* Hf-Pt-Zn compound HfPtZn₂ (F4̄3m, #216): r²SCAN ħω_p (intraband, unscreened) 3.58 eV, energy of the lowest plasmon mode 14.09 eV, plasmonic quality factor −ε1/ε2 at 633 nm 0.32, solar energy absorption of an opaque layer 47 %, daylight transmittance of a 10 nm film 33 %, average interband contribution to Im(ε) in the 800–2500 nm range 24
* Y-Zr-Au compound YZrAu₂ (Amm2, #38): r²SCAN ħω_p (intraband, unscreened) 3.28 eV, smallest eigenvalue of the unscreened plasma frequency tensor 2.09 eV, energy of the lowest plasmon mode 13.23 eV, plasmonic quality factor −ε1/ε2 at 633 nm 0.18, solar energy absorption of an opaque layer 43 %, daylight transmittance of a 10 nm film 30 %